TiNiCo6 (space group Fm-3m)
functional: PBEsol+DMFT
largest local d moment surviving at long times in the paramagnet: 0.595 μ_B
largest unscreened (instantaneous) d-shell local moment: 1.618 μ_B
quasiparticle mass enhancement: 2.087

Ga$_2$Cu$_2$ScMg(11-20) surface (space group P-3m1, trigonal), thickness t = 10.6 Å
functional: vdW-DF3-opt1
work function: 4.3 eV

CoFe$_3$Mn(010) surface (space group Cm, monoclinic), thickness t = 5.9 Å
functional: PBEsol+DMFT
largest local d moment surviving at long times in the paramagnet: 3.102 μ_B
largest unscreened (instantaneous) d-shell local moment: 3.379 μ_B

Au$_3$Pd$_{13}$ (space group Amm2, orthorhombic), point defect Ni$_{Pd}$ (site 1 of 7), 1 in every 26 substituted
functional: HSE06
N(E) within ~0.4 eV of E$_F$: 0.534 states/eV per atom
maximum atom-resolved spin moment: 1.512 μ_B

Al$_2$In$_4$Sr$_3$(010) surface (space group C2/m, monoclinic), thickness t = 4.9 Å
functional: HSE06
N(E) within ~0.2 eV of E$_F$: 0.432 states/eV per atom

InAuBa$_2$O$_4$ (space group P4/mmm, tetragonal), point defect Cd$_{In}$, 1 in every 4 substituted
functional: r2SCAN
ΔE$_{sub}$: 2.7 eV

AlAuHf(11-20) surface (space group P6$_3$/mmc, hexagonal), thickness t = 8.9 Å
functional: PET-OMat-S (machine-learned potential)
γ$_{surf}$: 1.5 J m-2

Mn6Co5Ga (space group Cmmm), (010) surface, 6.0 Å film
functional: HSE06
remark: doubtful
spin polarization near E$_F$: 13.00 %